Simulation summary

Formula  Space group  System  Functional  Remark  E_surf [J m⁻²]
rhombohedral Au3 K1 Si2 Sn1 Te6  R3  (10-11) face  r2SCAN+rVV10  may be polar  0.29